Computed values

Q: What does DD-PBE0 on HSE06 geometries give for Cu(Zn)-Ga(Zn) in wurtzite zinc oxide [P6₃mc] (charge +1, spin 1/2, about C1 symmetry, nucleus: Cu with 4 O at 1.91 to 2.20 Å, part of the defect and with the most spin) (remark: transition-metal guests' couplings missed their lab check; much of the isotropic part may be the PAW potential's error; the orbital term is left out, and may be large)?
A: The isotropic hyperfine coupling constant a_iso for ⁶³Cu is -238 MHz.

Task: estimate the DD-PBE0 on HSE06 geometries result for Sn(Hf)-Cuᵢ in baddeleyite-type hafnium oxide (charge 0, spin 1/2, about C1 symmetry, nucleus: Cu with 3 O at 1.97 to 2.03 Å, 1 Sn at 2.45 Å and 2 Hf at 2.75 Å, part of the defect, 2.45 Å from the atom with the most spin) (remark: transition-metal guests' couplings missed their lab check; this charge is never the stable one; much of the isotropic part may be the PAW potential's error; the orbital term is left out, and may be large).
Answer: isotropic hyperfine coupling constant a_iso for ⁶³Cu 245 MHz